Q: What does r2SCAN+rVV10 give for the (10-11) surface of Co3Al4 [R-3m] (3.4 Å film)?
A: The calculated band gap is 0.00 eV.

Task: estimate the r2SCAN result for the (101) face of Ti4CuBi2 [I4/mcm, #140] (thickness t = 4.4 Å).
Answer: work function φ 4.20 eV

Task: estimate the PBEsol result for BaSrPdAg3Ga4 [I212121, #24].
Answer: volume 21.5 Å³ per atom

Q: What does r2SCAN give for the (100) face of MgNb2S4 [Pnnm, #58] (thickness t = 5.7 Å)?
A: The γ_surf is 1.21 J/m^2.

Task: estimate the r2SCAN result for MgPt2Si2 [C2/m, #12].
Answer: a-axis lattice constant 5.489 Å, lattice parameter b 6.850 Å, cell length c 4.811 Å, crystal density 9.487 g/cc, mean nearest-neighbour distance 2.501 Å and conventional unit cell angle β 114.4 degrees

Task: estimate the r2SCAN result for the (110) face of Zr3Ag5 [P4/mmm, #123] (thickness t = 9.4 Å).
Answer: γ_surf 1.33 J/m^2

Task: estimate the MS1 result for AgIn2PSe2 [I-4m2, #119] (remark: doubtful: it includes the strain energy of another functional's geometry).
Answer: formation enthalpy -0.34 eV atom⁻¹

Task: estimate the HSE06 result for Ca3MgIn [Cmcm, #63].
Answer: N(E) within ~0.2 eV of EF 0.410 states/eV per atom

Q: What does PBEsol+DMFT give for SrCaNb2O6 [I-42m, #121]?
A: The largest local d moment surviving at long times in the paramagnet is 0.201 Bohr magnetons, the largest instantaneous d-electron local moment is 1.496 Bohr magnetons and the m*/m_band is 1.249.

Task: estimate the r2SCAN result for substitutional selenium on the tellurium site (Se_Te) in V3Te [Pm-3n, #223] (1 out of 8).
Answer: N(E) within ~0.4 eV of EF 0.607 states/eV per atom

Q: What does PET-OMAD-S (machine-learned potential) give for Pd4Ag5 [I4/mmm, #139] (remark: without LO-TO splitting)?
A: The highest Γ-point phonon frequency is 178 cm⁻¹.

Q: What does r2SCAN give for substitutional indium on the zinc site (In_Zn) (next to 8 Hf, 1 Pt and 5 Zn) in Hf5PtZn4 [P4/mmm, #123] (1 out of 16)?
A: The N(E) within ~0.4 eV of EF is 0.543 states/eV per atom.